Task: estimate the HSE06 hybrid DFT result for interstitial O at the interfaces of SiO₂ with both polar surfaces of 4H-SiC (0.4 Å into the amorphous SiO2 from interface 2, the C face, (000-1), of 4H-SiC against SiO2, bonded to 1 C + 1 Si at charge +1, bonded to 3 Si at charge -2) (remark: one site in one model; this method missed its lab check).
Answer: spacing of the (q/q−1) and (q+1/q) charge transition levels, U_eff = ε(q/q−1) − ε(q+1/q), at q = 0 4.85 eV and spacing of the (q/q−1) and (q+1/q) charge transition levels, U_eff = ε(q/q−1) − ε(q+1/q), at q = -1 -1.02 eV